Task: estimate the HSE06-D3(BJ)//r²SCAN+rVV10 with a CCSD(T) cluster correction result for the etch step (*O)3Si(CH3) + HF(g) + HF(g) → (*O)2SiF(CH3) + *OH + HF(g) (HF breaking the Si-O back bond, with a second HF as the proton's relay) on amorphous SiO2 with 4.1 Si-CH3 per nm² (at the Si that starts bonded to O at 1.61, O at 1.64, O at 1.66 and C at 1.84 Å, whose 1.66 Å bond breaks, 1.45 nm² cell) (remark: not checked against measurements; one patch of a glass that a learned potential made; one site of one small amorphous model).
Answer: ΔE_ads of the co-adsorbed reactant pair (negative if favorable) -0.80 eV